Relaxed structures from a DFT study of these cases:
- the reaction Y(HCOO)* + F* + HCOOH(g) → Y(HCOO)2* + HF(g) at a top Y atom (originally bonded to 3 O and 3 F) on fluorinated bixbyite Y2O3(111), with 3.1 F per nm²
- the reaction Y(HCOO)2* + F* → Y vacancy + YF(HCOO)2(g) at a top Y atom (originally bonded to 3 O and 3 F) on fluorinated bixbyite Y2O3(111), with 3.1 F per nm²
- the reaction Y* + 3 F* → Y vacancy + YF3(g) at a top Y atom (originally bonded to 3 O and 3 F) on fluorinated bixbyite Y2O3(111), with 3.1 F per nm²
- the reaction Y* + 3 F* + 2 HCOOH(g) → Y vacancy + YF(HCOO)2(g) + 2 HF(g) at a top Y atom (originally bonded to 3 O and 3 F) on fluorinated bixbyite Y2O3(111), with 3.1 F per nm²
- a top Y atom (originally bonded to 3 O and 3 F) carrying 1 HCOO (the surface has 1 F fewer) on fluorinated bixbyite Y2O3(111), with 3.1 F per nm²
- a top Y atom (originally bonded to 3 O and 3 F) carrying 2 HCOO (the surface has 2 F fewer) on fluorinated bixbyite Y2O3(111), with 3.1 F per nm²

They can include metastable forms and reference structures, such as a clean host or a free molecule. Learned potentials proposed many of the starting structures, and made any amorphous part.

A slab (2 C, 10 F, 2 H, 70 O and 48 Y atoms), relaxed in r2SCAN+rVV10 with the first 43 atoms held:
132
Lattice="14.9658 0 0 -7.4829 12.9608 0 0 0 27.5" pbc="T T F"
F 4.047 0.017 6.001
F 12.923 3.493 6
F 5.474 9.456 6.006
F 0.049 6.609 6.212
F -1.782 9.61 6.212
F 1.732 9.696 6.212
O 3.622 6.319 6.573
O -3.82 6.661 6.574
O 0.197 12.935 6.573
O 10.936 0.109 6.799
O 9.258 3.16 6.781
O 2.113 3.43 6.799
O 5.593 3.358 6.781
O 7.597 6.435 6.781
O 9.4 9.412 6.8
Y -1.973 5.538 7.064
Y 3.67 8.479 7.064
Y -1.698 11.896 7.064
Y 3.773 2.04 7.223
Y 7.346 2.067 7.154
Y 11.31 2.242 7.223
Y 9.499 5.325 7.154
Y 5.602 5.561 7.154
Y 7.366 8.671 7.223
Y 0 8.637 7.348
Y 1.765 5.469 7.401
Y -3.626 8.694 7.401
Y 1.86 11.75 7.401
Y 0.272 2.369 7.498
Y -5.563 11.536 7.499
Y 5.291 12.004 7.497
O 1.866 0.789 7.745
O 13.347 1.215 7.743
O 7.237 10.947 7.746
O 5.519 0.789 8.097
O 11.52 4.381 8.097
O -0.263 4.499 8.07
O 5.409 7.783 8.095
O 3.713 10.479 8.072
O -3.451 10.934 8.072
O -1.658 7.551 8.281
O 1.77 7.746 8.28
O -0.112 10.617 8.281
O 7.587 2.307 9.299
O 5.698 5.233 9.297
O 9.17 5.403 9.3
O 11.034 1.938 9.465
O 3.655 2.433 9.455
O 7.766 8.58 9.464
O 2.045 5.158 9.615
O -4.046 8.611 9.619
O 1.994 12.146 9.625
O 0.249 2.137 9.717
O -5.756 11.676 9.715
O 5.508 12.103 9.718
Y 2.125 0.938 10.077
Y 13.094 1.362 10.095
Y 7.239 10.655 10.094
Y 5.638 1.341 10.18
Y 10.988 4.197 10.188
Y 5.833 7.405 10.182
Y 0.011 4.325 10.295
Y 7.483 4.313 10.335
Y -3.757 10.787 10.304
Y 3.735 10.813 10.307
Y 9.137 1.215 10.474
Y 3.971 4.431 10.462
Y 1.883 7.299 10.517
Y 9.338 7.294 10.47
Y -2.106 7.685 10.508
Y 0.216 10.927 10.52
O -0.217 6.488 10.872
O 1.991 9.531 10.902
O -1.781 9.914 10.889
O 4.039 0.014 10.969
O 12.943 3.474 10.989
O 5.483 9.459 10.974
O 7.194 0.049 11.174
O 11.319 6.195 11.169
O 3.939 6.695 11.178
O 5.789 3.228 11.372
O 9.265 3.392 11.371
O 7.389 6.317 11.368
O 13.175 0.855 12.348
O 1.671 1.108 12.305
O 7.63 10.983 12.344
O 0.283 4.13 12.505
O -4.094 10.702 12.539
O 3.824 11.147 12.543
O 9.51 0.844 12.581
O 3.438 4.272 12.553
O 9.474 7.809 12.574
O 1.637 7.469 12.843
O -1.819 7.797 12.803
O 0.163 10.611 12.817
Y -0.209 6.255 13.112
Y 2.175 9.678 13.144
Y -2.002 9.999 13.135
Y 0.019 0.028 13.189
Y -1.76 3.169 13.198
Y 5.636 9.808 13.17
Y -3.828 12.938 13.167
Y 3.641 6.425 13.404
Y -3.726 6.574 13.398
Y 0.078 12.883 13.402
Y 9.335 3.066 13.524
Y 5.458 3.327 13.526
Y 7.634 6.531 13.519
Y 11.266 0.176 13.582
Y 1.962 3.101 13.55
Y 9.173 9.663 13.579
O -2.053 5.203 13.831
O 4.008 8.565 13.83
O -1.953 12.142 13.837
O 7.332 2.174 13.896
O 9.404 5.261 13.898
O 5.692 5.489 13.896
O 11.339 2.356 13.996
O 7.258 8.613 13.993
O 3.813 1.985 14.058
F -0.06 2.029 14.387
F -3.785 8.703 14.468
F 1.939 11.871 14.467
F 1.909 5.205 14.565
O 6.056 11.757 14.667
O -5.675 12.309 14.651
C -5.662 11.683 15.785
C 5.471 12.016 15.796
O -5.758 10.462 15.883
O 4.429 12.66 15.882
H 5.959 11.618 16.7
H -5.559 12.308 16.686

A slab (2 C, 10 F, 2 H, 70 O and 48 Y atoms), relaxed in r2SCAN+rVV10 with the first 43 atoms held:
132
Lattice="14.9658 0 0 -7.4829 12.9608 0 0 0 27.5" pbc="T T F"
F 4.047 0.017 6.001
F 12.923 3.493 6
F 5.474 9.456 6.006
F 0.049 6.609 6.212
F -1.782 9.61 6.212
F 1.732 9.696 6.212
O 3.622 6.319 6.573
O -3.82 6.661 6.574
O 0.197 12.935 6.573
O 10.936 0.109 6.799
O 9.258 3.16 6.781
O 2.113 3.43 6.799
O 5.593 3.358 6.781
O 7.597 6.435 6.781
O 9.4 9.412 6.8
Y -1.973 5.538 7.064
Y 3.67 8.479 7.064
Y -1.698 11.896 7.064
Y 3.773 2.04 7.223
Y 7.346 2.067 7.154
Y 11.31 2.242 7.223
Y 9.499 5.325 7.154
Y 5.602 5.561 7.154
Y 7.366 8.671 7.223
Y 0 8.637 7.348
Y 1.765 5.469 7.401
Y -3.626 8.694 7.401
Y 1.86 11.75 7.401
Y 0.272 2.369 7.498
Y -5.563 11.536 7.499
Y 5.291 12.004 7.497
O 1.866 0.789 7.745
O 13.347 1.215 7.743
O 7.237 10.947 7.746
O 5.519 0.789 8.097
O 11.52 4.381 8.097
O -0.263 4.499 8.07
O 5.409 7.783 8.095
O 3.713 10.479 8.072
O -3.451 10.934 8.072
O -1.658 7.551 8.281
O 1.77 7.746 8.28
O -0.112 10.617 8.281
O 7.585 2.304 9.301
O 5.699 5.228 9.293
O 9.165 5.395 9.296
O 11.048 1.933 9.476
O 3.641 2.42 9.467
O 7.764 8.581 9.458
O 2.04 5.158 9.616
O -4.045 8.612 9.611
O 1.999 12.149 9.619
O 0.248 2.142 9.724
O -5.754 11.675 9.72
O 5.509 12.106 9.725
Y 2.105 0.932 10.113
Y 13.109 1.353 10.124
Y 7.236 10.656 10.094
Y 5.628 1.331 10.189
Y 10.985 4.197 10.184
Y 5.83 7.4 10.175
Y 0.005 4.332 10.291
Y 7.481 4.308 10.339
Y -3.742 10.789 10.295
Y 3.737 10.808 10.303
Y 3.973 4.428 10.447
Y 9.142 1.216 10.474
Y 1.88 7.298 10.518
Y 9.332 7.295 10.451
Y -2.117 7.69 10.503
Y 0.234 10.932 10.506
O -0.232 6.498 10.876
O 1.993 9.523 10.894
O -1.751 9.912 10.862
O 4.014 0.018 11.005
O 12.941 3.477 10.982
O 5.479 9.45 10.956
O 7.198 0.051 11.172
O 11.312 6.197 11.165
O 3.936 6.695 11.171
O 5.788 3.222 11.369
O 9.267 3.392 11.373
O 7.383 6.32 11.367
O 7.602 10.964 12.342
O 13.241 0.872 12.433
O 1.612 1.095 12.388
O 0.281 4.148 12.5
O 3.459 4.274 12.537
O 9.458 7.826 12.539
O -4.035 10.629 12.497
O 3.812 11.138 12.522
O 9.527 0.845 12.582
O 1.629 7.466 12.844
O -1.853 7.821 12.824
O 0.185 10.625 12.802
Y -0.23 6.274 13.106
Y 2.184 9.679 13.138
Y -1.955 10.021 13.101
Y -1.784 3.207 13.184
Y 5.632 9.772 13.159
Y -3.859 12.893 13.213
Y 7.52 12.886 13.336
Y 3.644 6.418 13.402
Y -3.757 6.593 13.397
Y 0.09 12.891 13.397
Y 1.981 3.129 13.526
Y 9.338 3.065 13.523
Y 5.459 3.317 13.522
Y 7.635 6.546 13.519
Y 9.194 9.687 13.549
Y 11.29 0.167 13.591
O -2.079 5.232 13.82
O 4.005 8.55 13.833
O -1.942 12.145 13.826
O 7.338 2.175 13.893
O 9.393 5.269 13.893
O 5.7 5.486 13.89
O 11.342 2.363 14.002
O 7.296 8.636 14.048
O 3.804 1.973 14.051
F -5.599 11.896 14.379
F 1.953 11.864 14.467
F 1.974 5.206 14.576
F -3.952 8.667 14.573
O 5.823 11.618 14.61
O -0.07 2.46 14.732
O -0.008 0.493 15.735
C -0.156 1.715 15.78
C 5.313 11.887 15.771
O 4.409 12.709 15.916
H 5.72 11.337 16.63
H -0.367 2.217 16.736

A slab (2 C, 10 F, 2 H, 70 O and 48 Y atoms), relaxed in r2SCAN+rVV10 with the first 43 atoms held:
132
Lattice="14.9658 0 0 -7.4829 12.9608 0 0 0 27.5" pbc="T T F"
F 4.047 0.017 6.001
F 12.923 3.493 6
F 5.474 9.456 6.006
F 0.049 6.609 6.212
F -1.782 9.61 6.212
F 1.732 9.696 6.212
O 3.622 6.319 6.573
O -3.82 6.661 6.574
O 0.197 12.935 6.573
O 10.936 0.109 6.799
O 9.258 3.16 6.781
O 2.113 3.43 6.799
O 5.593 3.358 6.781
O 7.597 6.435 6.781
O 9.4 9.412 6.8
Y -1.973 5.538 7.064
Y 3.67 8.479 7.064
Y -1.698 11.896 7.064
Y 3.773 2.04 7.223
Y 7.346 2.067 7.154
Y 11.31 2.242 7.223
Y 9.499 5.325 7.154
Y 5.602 5.561 7.154
Y 7.366 8.671 7.223
Y 0 8.637 7.348
Y 1.765 5.469 7.401
Y -3.626 8.694 7.401
Y 1.86 11.75 7.401
Y 0.272 2.369 7.498
Y -5.563 11.536 7.499
Y 5.291 12.004 7.497
O 1.866 0.789 7.745
O 13.347 1.215 7.743
O 7.237 10.947 7.746
O 5.519 0.789 8.097
O 11.52 4.381 8.097
O -0.263 4.499 8.07
O 5.409 7.783 8.095
O 3.713 10.479 8.072
O -3.451 10.934 8.072
O -1.658 7.551 8.281
O 1.77 7.746 8.28
O -0.112 10.617 8.281
O 7.583 2.309 9.299
O 5.692 5.231 9.297
O 9.162 5.394 9.296
O 11.041 1.935 9.471
O 3.642 2.422 9.466
O 7.761 8.589 9.464
O 2.04 5.16 9.615
O -4.046 8.61 9.61
O 2 12.148 9.621
O 0.251 2.14 9.726
O -5.751 11.672 9.719
O 5.51 12.103 9.72
Y 2.109 0.929 10.108
Y 13.102 1.356 10.113
Y 7.241 10.668 10.11
Y 5.634 1.339 10.181
Y 10.985 4.194 10.186
Y 5.825 7.407 10.181
Y 0.005 4.334 10.293
Y 7.475 4.313 10.34
Y -3.74 10.788 10.287
Y 3.74 10.81 10.306
Y 9.329 7.293 10.445
Y 9.138 1.218 10.47
Y 3.965 4.426 10.461
Y 1.878 7.297 10.517
Y -2.118 7.686 10.503
Y 0.233 10.93 10.507
O -0.232 6.504 10.873
O 1.996 9.523 10.894
O -1.756 9.909 10.867
O 4.033 0.012 10.979
O 12.943 3.475 10.982
O 5.492 9.46 10.981
O 7.195 0.049 11.167
O 11.31 6.194 11.165
O 3.933 6.691 11.179
O 5.784 3.224 11.376
O 9.26 3.394 11.369
O 7.378 6.324 11.367
O 13.191 0.852 12.382
O 1.648 1.05 12.379
O 7.62 11.012 12.383
O 0.291 4.17 12.492
O 9.455 7.821 12.534
O -4.05 10.657 12.497
O 3.807 11.141 12.528
O 9.509 0.847 12.576
O 3.44 4.256 12.552
O 1.63 7.467 12.847
O -1.859 7.818 12.823
O 0.183 10.616 12.802
Y -0.228 6.271 13.107
Y 2.185 9.674 13.138
Y -1.958 10.015 13.101
Y -1.777 3.19 13.192
Y 5.633 9.806 13.181
Y -3.821 12.902 13.173
Y -0.017 0.03 13.344
Y 3.634 6.412 13.406
Y -3.755 6.58 13.397
Y 0.091 12.891 13.396
Y 9.322 3.071 13.519
Y 5.441 3.316 13.529
Y 7.623 6.55 13.52
Y 9.194 9.675 13.522
Y 11.268 0.176 13.586
Y 1.946 3.102 13.554
O -2.074 5.225 13.824
O 4.014 8.551 13.829
O -1.932 12.139 13.826
O 7.323 2.172 13.893
O 9.379 5.275 13.893
O 5.692 5.485 13.892
O 11.324 2.37 13.975
O 3.791 1.959 14.07
O 7.297 8.649 14.055
F -0.087 2.167 14.342
F 1.944 11.868 14.469
F 1.945 5.194 14.581
F -3.948 8.664 14.559
O 5.815 11.703 14.629
O -5.403 11.823 14.689
O 0.557 0.023 15.794
C 5.313 11.992 15.794
C -5.882 12.338 15.777
O 4.373 12.769 15.927
H 5.769 11.499 16.663
H -5.306 12.169 16.699

A slab (2 C, 10 F, 2 H, 70 O and 48 Y atoms), relaxed in r2SCAN+rVV10 with the first 43 atoms held:
132
Lattice="14.9658 0 0 -7.4829 12.9608 0 0 0 27.5" pbc="T T F"
F 4.047 0.017 6.001
F 12.923 3.493 6
F 5.474 9.456 6.006
F 0.049 6.609 6.212
F -1.782 9.61 6.212
F 1.732 9.696 6.212
O 3.622 6.319 6.573
O -3.82 6.661 6.574
O 0.197 12.935 6.573
O 10.936 0.109 6.799
O 9.258 3.16 6.781
O 2.113 3.43 6.799
O 5.593 3.358 6.781
O 7.597 6.435 6.781
O 9.4 9.412 6.8
Y -1.973 5.538 7.064
Y 3.67 8.479 7.064
Y -1.698 11.896 7.064
Y 3.773 2.04 7.223
Y 7.346 2.067 7.154
Y 11.31 2.242 7.223
Y 9.499 5.325 7.154
Y 5.602 5.561 7.154
Y 7.366 8.671 7.223
Y 0 8.637 7.348
Y 1.765 5.469 7.401
Y -3.626 8.694 7.401
Y 1.86 11.75 7.401
Y 0.272 2.369 7.498
Y -5.563 11.536 7.499
Y 5.291 12.004 7.497
O 1.866 0.789 7.745
O 13.347 1.215 7.743
O 7.237 10.947 7.746
O 5.519 0.789 8.097
O 11.52 4.381 8.097
O -0.263 4.499 8.07
O 5.409 7.783 8.095
O 3.713 10.479 8.072
O -3.451 10.934 8.072
O -1.658 7.551 8.281
O 1.77 7.746 8.28
O -0.112 10.617 8.281
O 7.584 2.307 9.297
O 5.696 5.233 9.292
O 9.163 5.398 9.293
O 7.756 8.578 9.449
O 11.044 1.937 9.473
O 3.652 2.426 9.456
O 2.032 5.154 9.624
O -4.046 8.615 9.607
O 2.004 12.145 9.622
O 0.25 2.138 9.724
O -5.753 11.671 9.715
O 5.508 12.108 9.726
Y 2.126 0.932 10.084
Y 13.101 1.367 10.124
Y 7.235 10.649 10.08
Y 5.635 1.333 10.186
Y 10.991 4.203 10.19
Y 5.82 7.402 10.178
Y 0.002 4.312 10.318
Y 7.481 4.315 10.331
Y -3.742 10.788 10.293
Y 3.742 10.81 10.308
Y 3.972 4.428 10.445
Y 9.324 7.301 10.442
Y 9.14 1.22 10.465
Y 1.874 7.289 10.523
Y -2.124 7.69 10.5
Y 0.238 10.931 10.507
O -0.24 6.481 10.89
O 2.003 9.519 10.906
O -1.749 9.912 10.86
O 4.031 0.007 10.987
O 12.942 3.481 10.995
O 5.479 9.452 10.971
O 7.198 0.047 11.166
O 11.293 6.215 11.155
O 3.926 6.691 11.173
O 5.795 3.226 11.364
O 9.262 3.396 11.363
O 7.375 6.325 11.363
O 1.664 1.108 12.312
O 7.613 10.952 12.307
O 13.219 0.882 12.415
O 3.459 4.262 12.53
O 9.432 7.854 12.526
O -4.037 10.642 12.505
O 3.835 11.144 12.548
O 9.512 0.839 12.566
O 0.259 4.115 12.578
O -1.866 7.836 12.821
O 0.195 10.623 12.804
O 1.619 7.45 12.866
Y -0.267 6.277 13.107
Y 2.19 9.667 13.143
Y -1.949 10.027 13.096
Y 5.641 9.802 13.169
Y -7.417 12.923 13.208
Y -3.847 12.89 13.197
Y -1.815 3.215 13.261
Y 3.643 6.404 13.411
Y -3.792 6.618 13.387
Y 0.091 12.893 13.396
Y 2.009 3.089 13.535
Y 9.313 3.084 13.513
Y 5.466 3.321 13.515
Y 7.616 6.568 13.515
Y 9.181 9.706 13.548
Y 11.27 0.186 13.58
O -2.135 5.258 13.752
O 4.02 8.548 13.819
O -1.937 12.143 13.826
O 7.333 2.17 13.891
O 9.364 5.289 13.88
O 5.696 5.492 13.888
O 3.838 1.956 14.036
O 11.29 2.362 13.98
O 7.291 8.66 14.065
F -5.65 11.954 14.377
F 1.956 11.883 14.475
F 2.057 5.133 14.628
F -3.984 8.672 14.579
O 6.05 11.713 14.666
O 0.288 1.736 14.757
O -1.182 3.112 15.683
C -0.319 2.254 15.785
C 5.484 12.014 15.79
O 4.487 12.728 15.874
H 5.945 11.594 16.698
H -0.005 1.878 16.772

A molecule (2 C, 1 F, 2 H, 4 O and 1 Y atoms), relaxed in r2SCAN+rVV10:
10
pbc="F F F"
Y 0.725 0.08 0.267
F 2.572 0.282 0.935
O -0.387 -1.747 1.089
C -0.225 -2.347 -0.014
O 0.37 -1.803 -0.99
H -0.614 -3.369 -0.128
O 0.066 1.708 -1.205
C -0.626 2.253 -0.296
O -0.696 1.771 0.872
H -1.184 3.172 -0.529
